PBEsol run on ordered Hf0.2Zr0.8 (Immm, no. 71) (remark: doubtful: the cells may differ in a second way, such as a distortion that only some of them made, so their differences needn't come from the stated change) finished: average of the 14 shortest interatomic distances from the Zr site = 3.332 Å
PBEsol run on VTiZrSi6 (Cm, no. 8) finished: average of the 14 shortest interatomic distances from the Zr site = 2.853 Å